First-principles data

r²SCAN run on MnSbS2 (R-3m) finished: CIELAB lightness L* = 76, CIE 1976 a* coordinate = 1, yellowness (b*) = 4, metric chroma C*ab = 4
r²SCAN run on Y₂Ir₁₂Si₇ (No. 147) finished: CIELAB lightness L* = 78, CIE 1976 a* coordinate = 0.00, yellowness (b*) = 3, metric chroma C*ab = 3